Simulation summary

| formula | space group | system | method | remark | result |
|---|---|---|---|---|---|
| Ge4Se3S | No. 2 | hafnium on the germanium site, at the 2i position of the ordered alloy, a site surrounded by 1 S and 2 Se atoms at 2.53 Å on average | DD-RSH-CAM | a lower state may be missing; spin-orbit coupling matters here, and is left out; a less sure level; less sure for a partly filled d or f shell | charge-state transition level (2+/1+) referenced to the VBM 0.78 eV; charge-state transition level (2+/1+) under the CBM 0.63 eV; charge-state transition level (1+/0) referenced to the VBM 1.02 eV; donor ionization energy (1+/0) 0.39 eV |
| the aqueous cleavage of the Sn-O bond of Sn(OH)3-OSn(OH)3 (a cluster model of SnO2) by water | - | 2 further explicit waters, in pure water, hydrolysis | r2SCAN-D4/SMD//B3LYP-D4 | this method missed its lab check; rough, as its top isn't a saddle; the metal has fewer neighbors than in many solids, so may react far more easily than its film; the metal may hold too few waters; ωB97M-V's barriers on metals are below measured ones; forms with a further bridge, which can be much lower, were left out | Gibbs free energy barrier at 25 °C (largest rise from the reactants or any preceding minimum) 41.0 kJ mol⁻¹; log10 of the reaction rate per bond in 1/s from the Eyring equation for pure water at 25 °C 5.6 |
| zincblende ZnS | - | oxygen at an interstitial site, in the lowest-energy configuration along its migration path | HSE06 hybrid DFT | not checked against measurements | principal value of the isotropic elastic dipole tensor, P, for q = -2 and EF = E_VBM (positive = expansive) 5.6 eV |
| amorphous mixed oxide of indium, gallium and zinc in the atomic proportions 1:3:6 | - | O atom (bonded to 1 Ga and 3 Zn; 3.86 Å from the defect) at an O vacancy holding one H (charge -1; as H on metal; the missing O was bonded to 1 In, 1 Ga and 1 Zn; nearest metals Ga at 2.1 Å, Zn at 2.3 Å, Zn at 3.1 Å, In at 3.4 Å and Zn at 3.5 Å) | LAK on r2SCAN geometries | such values missed their lab check; a learned potential made the glass; it may ionize in a larger cell; metals trap two of the electrons, and in HSE06 such forms are almost never as stable as charge +1 | ¹⁷O C_Q -0.85 MHz |
| SiH3SiH2_ad → SiH3_ad + SiH2_ad on ZrSi2(021) (Si-term., c < a < b) | - | - | rev-vdW-DF2 | this method missed its lab check | forward activation barrier from the adsorbed reactant 0.48 eV |
| clean Si(001)-2×1 at an in-plane strain of +3.0% | - | reaction P (second layer) + Si (top layer) → P (top layer) + Si (second layer) (direct exchange between the top two layers; the two bonded atoms swap places directly, with no adatom or vacancy to help), periodic surface cell, 2.51 nm² | transition-state theory on rev-vdW-DF2//r2SCAN+rVV10 | not checked against measurements; a bare dimer is flat rather than buckled in some state; on this stretched face a flat dimer may be lower | log10[k(400 °C)/s⁻¹] 3.5; log10[k(600 °C)/s⁻¹] 5.7; log10[k(800 °C)/s⁻¹] 7.0; log10[k(1000 °C)/s⁻¹] 7.9 |
| alpha-quartz GeO2 | P3121 | F migration by the vacancy mechanism, path: the lowest for long-range travel, on O's site, paired with a vacancy of O, charge +1 | GGA-PBEsol | not checked against measurements | activation barrier for hopping 2.86 eV |
| WSi2 | I4/mmm | interstitial C | r2SCAN meta-GGA | another form has nearly the same energy | relaxation volume in a 225-site supercell 12.4 Å^3; distance from the point-defect atom to the closest tungsten atom 1.89 Å; Bader net charge of the carbon atom forming the defect -2.16 e |